{"formula": "hexagonal BN", "case": "N_B-V_B pair, at the measured lattice, charge +1, spin 1, about C2v symmetry, nucleus: B with 3 N at 1.43 to 1.47 Å, 2.51 Å from the atom with the most spin, mean of 2 alike", "xc": "r²SCAN on HSE06 geometries", "quadrupole coupling eQVzz/h of ¹¹B [MHz]": 3.54, "net spin on the atom (in its Voronoi cell) [electrons]": 0.021}